DD-r2SCAN gives an O interstitial defect next to a Hf-on-Si substitution (Oᵢ–Hf_Si) in β-Si₃N₄ (spin-polarized, total moment 1 μB at charge state -1 and 0 μB at charge state -2, not the lowest-energy structure but a metastable one at charge state -2) (remark: one charge is never the lowest (negative U); such barriers missed their lab check, and real ones can be far lower) a classical electron capture barrier at charge -1 from the configuration coordinate diagram of 0.81 eV, a Marcus activation energy for electron capture by the defect in charge state -1 of 1.17 eV and a Marcus-theory energy barrier to hole capture, initial charge -2 of 0.36 eV.
r2SCAN+rVV10//rev-vdW-DF2 predicts that the elementary step SiClCH₃* → CH₃* + SiCl* on CoSi₂(110) with mixed Co/Si termination (remark: not checked against measurements) has an energy of reaction with all species adsorbed separately of -0.33 eV.
rev-vdW-DF2 predicts that Al(CH3CH(CH2)CH3)2(Me-amd) adsorbed on Al-terminated NiAl(100) (Me-amd: N,N'-dimethylacetamidinate) (remark: this method missed its lab check on binding energies; some starts fell apart, so it may be short-lived) has an adsorption free energy in the harmonic approximation at 200 °C and 10 Pa of -1.31 eV, an adsorption free energy in the harmonic approximation at 300 °C and 10 Pa of -0.94 eV and an adsorption free energy in the harmonic approximation at 400 °C and 10 Pa of -0.58 eV.
transition-state theory on ωB97M(2)//PBE0-D3(BJ) predicts that the gas-phase reaction Sr(C5Me5)2 + HF → Sr(C5Me5)F + C5Me5H (remark: not checked against measurements; the saddle lies below the separated products; the reactants first form a complex; the barrier from the reactants' complex may be much higher) has a lg(k′/s⁻¹) at 300 °C and 100 Pa coreactant partial pressure, pseudo-first-order of 6.7.
PBEsol on HSE06 geometries gives a Ge-on-Ga substitution next to a Be-on-Ga substitution (Ge_Ga–Be_Ga) in β-Ga₂O₃ (charge +1, spin 1/2, on the Ga site with 4 O at a mean 1.84 Å and the Ga site with 4 O at a mean 1.84 Å, about C1 symmetry, nucleus: Ga with 4 O at 1.84 to 1.87 Å, 3.35 Å from the atom with the most spin) a ⁶⁹Ga quadrupole coupling constant of 21.1 MHz and a net spin within the atom's Voronoi cell of 0.000 electrons.
BEEF-vdW on rescaled rev-vdW-DF2 geometries predicts that inward diffusion of F at the Ni/Si-terminated NiSi(010) surface (axes b < a < c, 1.7 F atoms/nm², from its most stable site on the surface to that up to 2.15 Å deep) (remark: not checked against measurements; the saddle leads to a state with a displaced host atom) has a zero-point-exclusive overall barrier height of 3.97 eV.
DD-r2SCAN gives an As vacancy defect next to a Be-on-Ga substitution (Vac_As–Be_Ga) in CuAu-I ordered In₀.₅Ga₀.₅As (alloy with ordered site occupancies, energetically preferred defect structure taken separately for each charge) (remark: not checked against measurements) a lowest principal value of the force dipole tensor at defect charge q = 0 (positive when it dilates the crystal) of -17.4 eV, a P_2 (q = 0), elastic dipole tensor eigenvalue with P_1 ≤ P_2 ≤ P_3 (positive for expansion) of -7.3 eV and a largest eigenvalue of the defect force-dipole tensor at charge 0 (positive when the defect expands the lattice) of -1.8 eV.
HSE06//r2SCAN+rVV10 predicts that the removal of one surface atom as SiF2(g) on (2×1) Si(100) with Br on every dimer atom, one each, after 5.1 nm⁻² of the Br is displaced by F (periodic surface cell, 1.18 nm² in area) (remark: not checked against measurements; an upper bound) has an energy cost of removal at the easiest site found, with any ligands abstracted from the surface of 4.70 eV.
r2SCAN+rVV10 predicts that antipolar orthorhombic (Pbca) ZrO2 with Se on 3.12% of the anion sites (Zr₃₂O₆₂Se₂ supercell, cell shape and volume relaxed to zero stress) (remark: not checked against measurements) has an E − E_Pca2_1 of -18.2 meV per formula unit.
HSE06 ΔSCF on r2SCAN+rVV10 geometries predicts that a Hf atom (in C8H18HfO2; bonded to 2 O, and to 3 O of the surface) of the adsorbed product of the step O-H* + O-Hf(OtBu)3* → (O)2Hf(OtBu)2* + tBuOH (earlier: Hf(OtBu)4 binds at O-H and loses OtBu as tBuOH) on hydroxylated m-HfO₂(-111) slab with 2.3 singly coordinated and 2.3 bridge-bonded OH groups per nm² of surface (adsorbed at an areal density of 0.76/nm²) (remark: its lab check passed, but had no case like this; the product may have lower forms; less sure for a transition metal in a compound) has a Hf 4f7/2 chemical shift referenced to the substrate's own Hf 4f7/2 line of -0.30 eV.
rev-vdW-DF2 predicts that an ordered monolayer of the amine C18H39N (R-NH2 → RNH2*, R = octadecyl) on bare rutile TiO2(110) (3.49 molecules per nm², 2 per cell) (remark: this kind of calculation missed its lab check; sensitive to the slab's thickness; such tilts were far too large) has an average tail tilt angle from the surface normal of 54 °.
PBE0-D4//rev-vdW-DF2 gives the sublimation Al2(C8H15N2)2(Et)4(s) → Al2(C8H15N2)2(Et)4(g) (C8H15N2 has SMILES CCC(C)N=C1CCC[N-]1) (crystal of discrete molecules packed in P21/c, 2 f.u. in the primitive cell) (remark: the same calculation in rev-vdW-DF2 missed its lab check on differences between like compounds) a Δ_subH at 298 K of 131.0 kJ mol⁻¹.
TASK on r2SCAN geometries gives Zn₂SnO₄ (P₄₁₂₂) with Ce at 3.12% of the Zn positions and a dopant density of 7.7×10^20 cm^-3 (periodic neutral impurity centers, 4 O in the first coordination shell, pristine r2SCAN lattice vectors, non-SOC calculation) (remark: the same calculation in HSE06 missed its lab check; the relaxation didn't fully converge; the Fermi level is uncertain) a Fermi level position with respect to the valence band edge (E_F − E_v) of 3.810 eV and an optical band gap widening of 0.909 eV.
LAK on r2SCAN geometries gives Pb-doped SnO₂ (P42/mnm, 2.08% of Sn sites substituted, 5.7×10²⁰ cm⁻³) (periodic neutral impurities, r2SCAN lattice of the undoped host, spin-orbit coupling neglected) (remark: not checked against measurements) a zone-folding-corrected conduction-band group velocity relative to the undoped band's, at the Fermi level that one electron per dopant would give of 0.94, a spectral weight retained by the unfolded CB at the energy that one electron per dopant would fill it to of 85 %, a proportion of conduction-band wavefunction weight on Pb sites at E_F assuming one electron per dopant of 10 % and a replaced-atom character of the undoped conduction band at the energy corresponding to a filling of one electron per dopant of 1.2 %.
PBEsol on r2SCAN geometries gives Mn diffusing by the vacancy mechanism in ZrB₂ (space group P6/mmm) (occupying the Zr lattice site, associated with a missing Zr atom) (remark: the same calculation in r2SCAN missed its lab check; may not be converged with the cell's size) a diffusion activation energy at constant vacancy concentration of 5.02 eV.
optB88-vdW//rev-vdW-DF2 predicts that SiBr3N(CH3)2 adsorbed on Si-terminated HfSi(210) (axes b < c < a) (remark: the same calculation in rev-vdW-DF2 missed its lab check) has an adsorption energy, with more negative values meaning stronger binding of -1.23 eV and an E_form relative to CH₄, NH₃, SiH₄, HBr and H₂ gases of -2.30 eV.